SiH₂I₂* → SiH₂I* + I* on the Si-terminated TaSi₂(10-12) surface by RPBE//rev-vdW-DF2 (remark: not checked against measurements; the surface itself rearranges) → ΔE_rxn (species adsorbed separately) -0.80 eV
HfSiTe (P4/nmm, tetragonal), after r2SCAN structural relaxation by PBEsol + Boltzmann transport with a constant mean free path (remark: the same calculation in r2SCAN missed its lab check; without dispersion, so weakly bound layers or chains may lie too far apart; so anisotropic that a polycrystal's value can lie far from the mean) → ordinary Hall effect (OHE) coefficient in a weak a-axis magnetic field at 295 K (negative for electrons) -10.1 ×10⁻¹⁰ m³/C, ordinary part of the weak-field Hall coefficient at 295 K for H//c (RH < 0 if electron-like) 0.717 ×10⁻¹⁰ m³/C, ordinary ⟨RH⟩ (295 K, B → 0, orientation average) -6.52 ×10⁻¹⁰ m³/C
amorphous HfO₂ with 6.7×10¹⁴ OH/cm², reaction [C5H9O2]* + Hf(NMe2)4 → NMe2* + [C5H9O2]Hf(NMe2)3* (Hf(NMe2)4 = tetrakis(dimethylamido)hafnium) at a full inhibitor layer of pivalic acid (bound by tBuCOOH + OH* → C5H9O2* + H2O; 3.3 per nm²), supercell area 1.19 nm², p_gas = 10 Pa by transition-state theory on rev-vdW-DF2//r2SCAN+rVV10 (remark: not checked against measurements; a higher saddle may lie on the way; an unconfirmed saddle; one patch of a glass that a learned potential made; with estimated vibrations) → Arrhenius parameter Ea for the rate constant from the adsorbed state at 250 °C 2.21 eV, log10 of the first-order rate constant for reaction of the adsorbed species, in s⁻¹, at 250 °C -13.8, log10 of the forward turnover frequency in s⁻¹ at 250 °C, neglecting the reverse reaction -24.7
Ti lattice-matched in-plane to an Ag(100) substrate by r2SCAN+rVV10 (remark: this method missed its lab check on wetting) → wetting energy per atom for monolayer 1 (relative to unstrained bulk metal, negative if wetting is favorable) 0.68 eV, differential formation energy per atom of monolayer 2 (reference: unstrained bulk metal) -0.49 eV, differential formation energy per atom of monolayer 3 (reference: unstrained bulk metal) 0.18 eV, change in surface energy on adding the first monolayer, relative to the bulk metal 1.31 J/m2, binding energy per atom of the first monolayer relative to free atoms (positive = bound) 4.20 eV, energy per atom to bury the first monolayer beneath the top substrate layer -0.58 eV